DFT results

Calculations on PbMnVO$_{5}$ in Pbam with r2SCAN yield a density of 6.56 g/cm³, an energy above competing phases of 47 meV/atom and a cohesive energy of 5.23 eV/atom.